Simulation summary

With PBEsol, we obtain for HfZr3Pd6Ag2 (space group I4mm) a mean density of states in a window of roughly ±0.4 eV centred on E_F of 0.443 states/eV per atom, a largest normal-mode wavenumber at the simulation cell's Brillouin-zone center of 206.7 cm⁻¹ and a ΔE_mix vs. P4mm Hf2Pd3Ag and P4mm Zr2Pd3Ag of -0.745 meV per atom. Calculations on NbRh2Sn (space group I4/mmm) with WC yield a mean density of states in a window of roughly ±0.4 eV centred on E_F of 0.676 states/eV per atom.